monoclinic caesium metaarsenite (#12); r²SCAN+rVV10; principal component of the electric field gradient at the arsenic nucleus: -30.52 10²¹ V/m²; ηQ(As): 0.58; As-75 NQR line position: 121.1 MHz; ⁷⁵As quadrupole coupling constant: 229.5 MHz
Sb2As2O3Cl6 (P-4); r²SCAN+rVV10; principal component of the electric field gradient at the arsenic nucleus: -28.91 10²¹ V/m²; ηQ(As): 0.05; As-75 NQR line position: 108.7 MHz; ⁷⁵As quadrupole coupling constant: 217.4 MHz
As2O2Cl6 (P21/c); r²SCAN+rVV10; principal component of the electric field gradient at the arsenic nucleus: -5.91 10²¹ V/m²; ηQ(As): 0.15; As-75 NQR line position: 22.3 MHz; ⁷⁵As quadrupole coupling constant: 44.4 MHz
RhAsO (Pca21); r²SCAN+rVV10; principal component of the electric field gradient at the arsenic nucleus: 24.76 10²¹ V/m²; ηQ(As): 0.15; As-75 NQR line position: 93.45 MHz; ⁷⁵As quadrupole coupling constant: 186.21 MHz